Calculated properties

CdSnSTe in P4/mmm, on the lattice of PbSnSTe
functional: DFT (r2SCAN)
calculated energy gap: 0.00 eV

Ga₅AlN₆ in R3, under biaxial strain of -1.6% in the (0001) plane
functional: DFT-LDA
calculated energy gap: 2.31 eV

LiSbS2 in Pmmm, at 8 GPa
functional: DFT (PBE)
calculated energy gap: 0.00 eV

WMoTa₂S₈ in P3m1, under 3 GPa pressure
functional: rev-vdW-DF2
calculated energy gap: 0.00 eV

MgGeSb₂ in Pna2₁, under biaxial strain of +1% in the (001) plane, other dimensions fixed
functional: DFT (PBEsol)
calculated energy gap: 0.30 eV

spinel Zr₃N₄
functional: HSE06@PBE
calculated energy gap: 1.76 eV
measured: Zr3N4 (cubic Th3P4 type, I-43d): band gap = 1.6 eV (direct; spectroscopy combined with theory, soft X-ray spectroscopy)

LiYPCl in R3m, +1.5% biaxial strain in the (0001) plane
functional: HSE06@PBE
calculated energy gap: 2.82 eV

Al3P2As in P3m1, +0.8% biaxial strain in the (0001) plane
functional: PBE0@PBE
calculated energy gap: 2.77 eV

cubic ZrO₂
functional: hybrid DFT (HSE06)
calculated energy gap: 5.00 eV
measured: band gap = 5.8 eV (cubic fluorite, indirect)

Cs2HgCl4 in P21, +0.8% biaxial strain in the (010) plane
functional: DFT-LDA
calculated energy gap: 2.72 eV

Hf₂CN in C2/m, atomic ordering with R-3m symmetry
functional: DFT-LDA
calculated energy gap: 0.00 eV

ScAlB2N4 in Pm, -1% uniaxial strain along [001]
functional: DFT (PBEsol)
calculated energy gap: 1.94 eV